We ran SevenNet-0 (machine-learned potential) on SnMo2TiTe8 [C2/m] and found that its lowest optical phonon at the zone centre (negative if imaginary) is -67.28 cm⁻¹.

We ran GGA-PBEsol on TaLaO4 [P2/c] (-1% [001] uniaxial strain) and found that its lowest optical phonon at the zone centre (negative if imaginary) is 102.5 cm⁻¹.